Computed values

rhombohedral InBPSb in R3m; GGA-PBEsol (remark: doubtful); ε∞ (isotropic average) 13.67; zero-frequency electronic refractive index (directional average) 3.697
trigonal ZnLiAgTe₂ in P3m1; GGA-PBEsol (remark: doubtful); ε∞ (isotropic average) 11.42; zero-frequency electronic refractive index (directional average) 3.379
monoclinic YLaK₂Te₄ in P2/m; r²SCAN+D3(BJ)-ATM; ε∞ (isotropic average) 5.770; zero-frequency electronic refractive index (directional average) 2.402
rhombohedral Cd₅BeTe₆ in R3; GGA-PBEsol (remark: doubtful); ε∞ (isotropic average) 8.502; zero-frequency electronic refractive index (directional average) 2.916
tetragonal Ga₂AgKS₄ in I-42m; r²SCAN; ε∞ (isotropic average) 5.128; zero-frequency electronic refractive index (directional average) 2.264
monoclinic HgZn₂AsI₃ in Pm; GGA-PBEsol (remark: doubtful); ε∞ (isotropic average) 7.007; zero-frequency electronic refractive index (directional average) 2.647
monoclinic InTl₃Ba₄As₄ in Cm; GGA-PBEsol (remark: doubtful); ε∞ (isotropic average) 14.07; zero-frequency electronic refractive index (directional average) 3.751
Hf2GeN4 in I-42d; GGA-PBEsol; ε∞ (isotropic average) 7.787; zero-frequency electronic refractive index (directional average) 2.791; Δn (ne − no) 0.115
Y4SiGe3O14 in Pm; r²SCAN; ε∞ (isotropic average) 3.303; zero-frequency electronic refractive index (directional average) 1.817
CdSbS2Br in C2/m; GGA-PBEsol; ε∞ (isotropic average) 9.130; zero-frequency electronic refractive index (directional average) 3.022
SrLa2Se2F4 in I4/mmm; EV93; ε∞ (isotropic average) 4.817; zero-frequency electronic refractive index (directional average) 2.195
tetragonal Al₅P₂As₂Sb in I-4m2; GGA-PBEsol (remark: doubtful); ε∞ (isotropic average) 9.624; average lattice thermal conductivity at 300 K 28.48 W/m·K; basal-plane (⊥ c) lattice thermal conductivity at T = 300 K 34.50 W/m·K; orientation-averaged phonon thermal conductivity at 300 K for isotopically pure material 28.72 W/m·K; zero-frequency electronic refractive index (directional average) 3.102
orthorhombic B₂NP in Pmn2₁; EV93 (remark: doubtful); ε∞ (isotropic average) 7.851; zero-frequency electronic refractive index (directional average) 2.802
hexagonal Ta₂SrBa₃O₉ in P6₃/m; r²SCAN; ε∞ (isotropic average) 3.707; zero-frequency electronic refractive index (directional average) 1.925; Δn (ne − no) -0.085
cubic Nb₂HfO₇ in Pa-3, 6 GPa; r²SCAN; ε∞ (isotropic average) 3.745; zero-frequency electronic refractive index (directional average) 1.935; Δn (ne − no) 0.000
tetragonal Na₂CsSbSe₄ in I-42m; r²SCAN; ε∞ (isotropic average) 4.088; zero-frequency electronic refractive index (directional average) 2.022
orthorhombic Ag₂ZnMgCs₂Se₄ in C222; N12; ε∞ (isotropic average) 5.030; zero-frequency electronic refractive index (directional average) 2.243
Pb4STe3 in C2/m, +1.5% uniaxial strain along [010], other dimensions held; r²SCAN (remark: doubtful); ε∞ (isotropic average) 19.95; zero-frequency electronic refractive index (directional average) 4.466
half-Heusler lithium zinc arsenide in F-43m, 3 GPa; GGA-PBEsol (remark: doubtful); ε∞ (isotropic average) 11.86; zero-frequency electronic refractive index (directional average) 3.444
monoclinic HgSr₂O₂Cl₂ in C2/m; r²SCAN+D3(BJ); ε∞ (isotropic average) 3.321; zero-frequency electronic refractive index (directional average) 1.823
monoclinic LuAsS₂ in Cm; GGA-PBEsol (remark: doubtful); ε∞ (isotropic average) 8.101; zero-frequency electronic refractive index (directional average) 2.846
Mg2PN3 in Cmc21, +2% biaxial strain in the (100) plane; DFT-LDA; ε∞ (isotropic average) 4.245; zero-frequency electronic refractive index (directional average) 2.060
Li2PtO3 in C2/m; GGA-PBEsol; ε∞ (isotropic average) 5.466; zero-frequency electronic refractive index (directional average) 2.338
tetragonal Zn₂MgBeS₄ in P-42m; r²SCAN; ε∞ (isotropic average) 4.879; zero-frequency electronic refractive index (directional average) 2.209; Δn (ne − no) 0.000
monoclinic Cu₂NaPSe₃S in Cm; GGA-PBEsol (remark: doubtful); ε∞ (isotropic average) 9.363; zero-frequency electronic refractive index (directional average) 3.060
cubic indium niobate in F-43m; r²SCAN+D3(BJ)-ATM; ε∞ (isotropic average) 2.297; zero-frequency electronic refractive index (directional average) 1.516; Δn (ne − no) 0.000
KRbTl2O2 in Cm, -2.4% biaxial strain in the (010) plane; EV93; ε∞ (isotropic average) 4.765; zero-frequency electronic refractive index (directional average) 2.183
CsZnInBr6 in P312; GGA-PBEsol; ε∞ (isotropic average) 3.339; zero-frequency electronic refractive index (directional average) 1.827
rhombohedral GaInN₂ in R-3m; GGA-PBEsol (remark: doubtful); ε∞ (isotropic average) 9.541; zero-frequency electronic refractive index (directional average) 3.089
tetragonal SnPb₂CaTe₄ in P4/mmm, -2.4% isotropic strain within the (001) plane; r²SCAN (remark: doubtful); ε∞ (isotropic average) 22.36; zero-frequency electronic refractive index (directional average) 4.729
cubic VAlSr₂O₆ in Fm-3m; N12 (remark: doubtful); ε∞ (isotropic average) 6.280; zero-frequency electronic refractive index (directional average) 2.506
cubic TiCd₆O₈ in Fm-3m; r²SCAN+D3(BJ) (remark: doubtful); ε∞ (isotropic average) 5.133; zero-frequency electronic refractive index (directional average) 2.266